First-principles data

Formula  System  Functional  Remark  Vertical photoionization energy (hole release from charge +1) [eV]
monoclinic hafnium oxide  fluorine in an interstitial position, total spin moment of 2 μB in the +1 charge state and 1 μB in the 0 charge state, with a metastable structure in the 0 charge state  r2SCAN  the same atoms are lower as another defect; one charge would lose its carrier to a band; the host also self-traps holes; such energies were too low in their lab check  1.14